DFT results

Compound; System; Theory; Remark; Mean energy change of the reaction on going from zero to this coverage [eV]
initially bare NiSi(010) surface (Pnma, shortest axis b) at an adsorbed H coverage of 0.9 nm⁻²; reaction H(g) → H(surface), 1.13 nm² surface cell; RPBE//r2SCAN+rVV10; "not checked against measurements; the starting surface has a lower form"; -2.74